Calculations on a complex of a substitutional phosphorus atom and the vacancy in diamond-cubic germanium (Fd-3m, No. 227) (at the measured lattice, charge -2, spin 1/2, about Cs symmetry, nucleus: Ge with 4 Ge at 2.46 to 2.51 Å, 4.43 Å from the atom with the most spin, mean of 2 alike) with DD-PBE0 on HSE06 geometries (remark: probably depends on the cell's size; sensitive to the k-mesh; the isotropic part lacks core polarization) yield an isotropic hyperfine coupling A$_{iso}$ of the ⁷³Ge nucleus of -6.54 MHz and a ⁷³Ge axial hyperfine parameter b (defined by A∥ = a + 2b) of -0.86 MHz.